Computed values

1. Ti4InPN2 (P-6m2): r²SCAN spectral position of the reflectivity minimum 470 nm, reflectance at the local minimum of the reflection spectrum 49 %
2. orthorhombic Hf3S (No. 63): r²SCAN interband imaginary permittivity ε″ at 3 eV 16, interband imaginary permittivity ε″ at 5 eV 8.4
3. tetragonal SrCr2PaO8 (No. 119): r2SCAN + SOC spin magnetisation 0.07 T
4. orthorhombic GeO (No. 44): HSE theoretical Eg (direct) 3.34 eV, theoretical Eg^SOC 3.16 eV
5. orthorhombic Sc2Co2Al (No. 71): r²SCAN single-crystal elastic constant C11 174 GPa, single-crystal elastic constant C12 80.1 GPa, single-crystal elastic constant C13 89.5 GPa, single-crystal elastic constant C22 221 GPa, single-crystal elastic constant C23 60.2 GPa, single-crystal elastic constant C33 165 GPa
6. monoclinic NaPHSe3 (No. 12): r²SCAN formation energy -0.41 eV atom⁻¹
7. triclinic C4H8BF4N5 (No. 2): r2SCAN+rVV10 effective mass of electrons at an angle of 8° to the crystallographic b axis 5.9 mₑ, me* (8° from c*) 22 mₑ
8. tetragonal YMn4P2 (No. 136): r²SCAN B0 88 GPa
9. monoclinic MnPt5 (No. 12): r²SCAN worst-axis ρ0λ 13.3 ×10⁻¹⁶ Ω m²
10. monoclinic C7H5N (No. 7): r2SCAN+rVV10 electron effective mass me* at 5° from c 1.9 mₑ, conduction-band effective mass along b 2.8 mₑ, effective mass of electrons at an angle of 5° to the normal of the (100) plane 3.5 mₑ
11. trigonal Ta2Nb3Mo4 (No. 164): r²SCAN real dielectric function ε1(633 nm) -1.8, optical dielectric constant (imaginary part, 633 nm) 26
12. tetragonal ErTi2Ga4 (No. 139): r²SCAN erbium 5d density of states at the Fermi energy per eV per erbium atom 0.44, titanium 3d density of states at the Fermi energy per eV per titanium atom 1.06, gallium 4s density of states at the Fermi energy per eV per gallium atom 0.017, gallium 4p density of states at the Fermi energy per eV per gallium atom 0.19
13. Ti3Ag2 (I4/mmm): r²SCAN density of states at the Fermi energy 0.72 per eV per atom
14. orthorhombic KMnIn2Cl5 (No. 36): r2SCAN+U+rVV10 EFG tensor eigenvalue Vzz for K 1.27 ×10²¹ V/m², ηQ(K) 0.91, K quadrupolar coupling constant CQ (absolute value) 1.86 MHz, maximum potassium nuclear quadrupole resonance (NQR) frequency 1.05 MHz, EFG tensor eigenvalue Vzz for Mn -2.09 ×10²¹ V/m², ηQ(Mn) 0.89
15. orthorhombic Sr2CoInO5 (No. 36): r²SCAN TN 90 K, T_MFA 418 K, Curie-Weiss temperature θCW -392 K, energy width of the spin-wave spectrum 59 meV, maximum magnon velocity v_max 29 km/s
16. tetragonal CaIrPtGa2 (No. 129): r²SCAN EFG tensor eigenvalue Vzz for Ca 0.01 ×10²¹ V/m²